{"compound": "Zn12Sn12BiAs6P17", "space_group": "C2", "method": "r2SCANh", "total magnetic moment per atom [μB per atom]": 0.00}
{"compound": "NiHf(BO3)2", "space_group": "Pnn2, orthorhombic", "method": "r2SCAN+U", "total magnetic moment per atom [μB per atom]": 0.00}
{"compound": "hafnium titanium tin carbide HfTi2Sn2C2", "space_group": "R-3m, rhombohedral", "method": "r²SCAN", "total magnetic moment per atom [μB per atom]": 0.00}
{"compound": "rhenium aluminum silicide ReAlSi", "space_group": "I4mm, tetragonal", "method": "r²SCAN", "total magnetic moment per atom [μB per atom]": 0.00}
{"compound": "K10NaLa9H2O18", "space_group": "C2/m, monoclinic", "method": "r²SCAN", "total magnetic moment per atom [μB per atom]": 0.00}
{"compound": "cesium silver telluride CsAgTe", "space_group": "P-1, triclinic", "method": "r2SCAN+rVV10", "total magnetic moment per atom [μB per atom]": 0.00}
{"compound": "LiZnAsS4", "space_group": "I-4, tetragonal", "method": "r2SCANh", "total magnetic moment per atom [μB per atom]": 0.00}
{"compound": "CoO", "space_group": "R-3m", "method": "r²SCAN", "remark": "the magnetic order is undecided", "total magnetic moment per atom [μB per atom]": 0.50}
{"compound": "BeAl2O4 (beryllium aluminum oxide)", "space_group": "P-3m1, trigonal", "method": "r²SCAN", "total magnetic moment per atom [μB per atom]": 0.00}
{"compound": "Si11C13", "space_group": "Cm, monoclinic", "method": "HSE", "total magnetic moment per atom [μB per atom]": 0.00}
{"compound": "Rh-Pd-Be compound Rh4Pd2Be5", "space_group": "I4mm, tetragonal", "method": "r²SCAN", "total magnetic moment per atom [μB per atom]": 0.00}
{"compound": "Li-Ta-Ir compound LiTaIr2", "space_group": "Fm-3m, cubic", "method": "r²SCAN", "total magnetic moment per atom [μB per atom]": 0.00}
{"compound": "silver copper niobium telluride Ag2CuNbTe4", "space_group": "P-42m, tetragonal", "method": "r²SCAN", "total magnetic moment per atom [μB per atom]": 0.00}
{"compound": "Ba8O7(O2)", "space_group": "I4/mmm", "method": "r²SCAN", "total magnetic moment per atom [μB per atom]": 0.00}
{"compound": "BiSc(BO3)2", "space_group": "R-3", "method": "r2SCANh", "total magnetic moment per atom [μB per atom]": 0.00}
{"compound": "Cu2Zn3SiS6", "space_group": "Cm, monoclinic", "method": "HSE", "total magnetic moment per atom [μB per atom]": 0.00}